Calculated properties

CHCCH(ads) → CHC(ads) + CH(ads) on Ru(10-11) / harmonic transition-state theory on optB88-vdW//rev-vdW-DF2 (remark: the same calculation in rev-vdW-DF2 missed its lab check on barriers; no saddle, as the path falls straight to the products) / log10 k_fwd (s⁻¹) at 200 °C: 4.7 / log10 k_fwd (s⁻¹) at 300 °C: 6.2 / log10 k_fwd (s⁻¹) at 400 °C: 7.2 / log10(k_rev/s⁻¹) at 300 °C, per site at unit coverages: -0.1
CH3C(CH)CH(ads) → CH3CCH(ads) + CH(ads) on Mo(321) / harmonic transition-state theory on optB88-vdW//rev-vdW-DF2 (remark: the same calculation in rev-vdW-DF2 missed its lab check on barriers) / log10 k_fwd (s⁻¹) at 200 °C: 4.9 / log10 k_fwd (s⁻¹) at 300 °C: 6.3 / log10 k_fwd (s⁻¹) at 400 °C: 7.3 / log10(k_rev/s⁻¹) at 300 °C, per site at unit coverages: 1.2
surface reaction SiCl4_ads → SiCl3_ads + Cl_ads on single-crystal Rh(111) / harmonic transition-state theory on rev-vdW-DF2 (remark: this method missed its lab check on barriers; the saddle is mainly another motion than the bond's breaking) / log10 k_fwd (s⁻¹) at 200 °C: 9.2 / log10 k_fwd (s⁻¹) at 300 °C: 9.7 / log10 k_fwd (s⁻¹) at 400 °C: 10.1 / log10(k_rev/s⁻¹) at 300 °C, per site at unit coverages: -6.0 / log₁₀ of the surface reaction probability per collision from the gas phase at 300 °C: -1.4